Calculated properties

[PBE+D3] 2H-SiC (P63mc), started as wurtzite: ΔE relative to Pmma = -804.8 meV atom⁻¹